Ge₂Th (space group I4₁/amd, No. 141) by r2SCAN → a-axis length 4.039 angstrom, c lattice constant 16.86 angstrom, density 9.112 g cm⁻³, mean NN distance 2.733 angstrom, shortest Ge–neighbor distance in the first coordination shell 2.519 angstrom, first-shell Ge bond distance (max.) 2.709 angstrom; vs measured: a = 4.106, c = 14.193 Å (α (α-ThSi2 type), x-ray diffraction); Ge2Th (orthorhombic): density = 8.64 g/cm³
Ti2WCu3 (space group P3m1), at 15 GPa by PBEsol → a-axis length 2.610 angstrom, c lattice constant 13.09 angstrom, density 10.11 g cm⁻³, mean NN distance 2.567 angstrom, average nearest-neighbor distance at the 12-coordinate W site 2.680 angstrom
ordered Sc₀.₅Al₀.₅N (space group R3m, No. 160), at p = 1.5 GPa by PBEsol → a-axis length 3.240 angstrom, c lattice constant 16.16 angstrom, density 3.389 g cm⁻³, mean NN distance 1.942 angstrom, average nearest-neighbor distance at the 4-coordinate Sc site 2.052 angstrom
Au₂BiGaO₄ (space group P3̄m1, No. 164) by r2SCAN → a-axis length 3.262 angstrom, c lattice constant 12.80 angstrom, density 10.37 g cm⁻³, mean NN distance 2.090 angstrom
ordered Ca₀.₅Sr₀.₅HfO₃ (space group P4/mmm, No. 123) by PBEsol → a-axis length 5.769 angstrom, c lattice constant 4.079 angstrom, density 7.104 g cm⁻³, mean NN distance 2.208 angstrom
Mg₂Nb₂NiO₈ (space group C2/c, No. 15) by PBE+U → a-axis length 19.04 angstrom, unit cell dimension b 5.997 angstrom, c lattice constant 5.178 angstrom, lattice parameter β (conventional cell) 90.60 °
N₂ScY (space group P4/mmm, No. 123) by PBEsol → a-axis length 3.315 angstrom, c lattice constant 4.674 angstrom, density 5.232 g cm⁻³, mean NN distance 2.337 angstrom, shortest N–neighbor distance in the first coordination shell 2.337 angstrom, first-shell N bond distance (max.) 2.344 angstrom
Fe2PtPdNi8 (space group P2/m), +3% biaxial strain in the (001) plane by PBE → a-axis length 5.304 angstrom, unit cell dimension b 3.712 angstrom, c lattice constant 7.964 angstrom, density 9.886 g cm⁻³, mean NN distance 2.499 angstrom, shortest Ni–neighbor distance in the first coordination shell 2.473 angstrom
Cd₃S₅SeZn₃ (space group Cm, No. 8), biaxially strained by +1% in the (001) plane by PBEsol → a-axis length 19.88 angstrom, unit cell dimension b 4.009 angstrom, c lattice constant 6.844 angstrom, density 4.738 g cm⁻³, mean NN distance 2.389 angstrom, shortest Se–neighbor distance in the first coordination shell 2.453 angstrom
AgCl₆Rb₂Sb (space group Fm3̄m, No. 225), biaxially strained by -1.2% in the (111) plane by r2SCAN → a-axis length 10.58 angstrom, density 3.441 g cm⁻³, mean NN distance 2.850 angstrom, shortest Ag–neighbor distance in the first coordination shell 2.657 angstrom, first-shell Ag bond distance (max.) 2.657 angstrom, relative change in the (111) interplanar spacing 1.495 %
BiNbSe₄, freestanding sheet, uniaxial ΔL/L_0 = +0.75% along the in-plane direction orthogonal to a shortest lattice vector by LDA → a-axis length 3.669 angstrom, unit cell dimension b 6.907 angstrom, mean NN distance 2.612 angstrom, thickness d from the bottommost to the topmost atom 3.187 angstrom, shortest Bi–neighbor distance in the first coordination shell 2.838 angstrom, first-shell Bi bond distance (max.) 2.847 angstrom
C₄CrMoW₂ (space group Pmm2, No. 25) by PBEsol → a-axis length 2.861 angstrom, unit cell dimension b 5.550 angstrom, c lattice constant 4.930 angstrom, density 11.96 g cm⁻³, mean NN distance 2.129 angstrom, shortest Cr–neighbor distance in the first coordination shell 2.109 angstrom
O₅Ta₂ (space group Cmmm, No. 65), biaxially strained by -1% in the (100) plane by PBEsol → a-axis length 3.876 angstrom, unit cell dimension b 12.88 angstrom, c lattice constant 3.829 angstrom, density 7.675 g cm⁻³, mean NN distance 1.930 angstrom, shortest Ta–neighbor distance in the first coordination shell 1.897 angstrom; vs measured: unstrained O5Ta2 (α, orthorhombic (low)): density = 8.3 g/cm³
TaAl (space group P4/mmm), +2% uniaxial strain along [001] by PBEsol → a-axis length 2.789 angstrom, c lattice constant 4.254 angstrom, density 10.43 g cm⁻³, mean NN distance 2.789 angstrom, shortest Ta–neighbor distance in the first coordination shell 2.789 angstrom, first-shell Ta bond distance (max.) 2.901 angstrom
Mn₂O₇P₂ (space group P2₁/c, No. 14), biaxially strained by -0.8% in the (001) plane by LDA (remark: not the ground state) → a-axis length 4.468 angstrom, unit cell dimension b 10.03 angstrom, c lattice constant 5.351 angstrom, density 3.960 g cm⁻³, mean NN distance 1.626 angstrom, shortest Mn–neighbor distance in the first coordination shell 2.053 angstrom; vs measured: unstrained Mn2O7P2 (C2/m): density = 3.707 g/cm³
CoNiSi4 (space group P4/mmm) by PBE → a-axis length 3.812 angstrom, c lattice constant 5.365 angstrom, density 4.898 g cm⁻³, mean NN distance 2.322 angstrom, shortest Si–neighbor distance in the first coordination shell 2.318 angstrom, first-shell Si bond distance (max.) 2.727 angstrom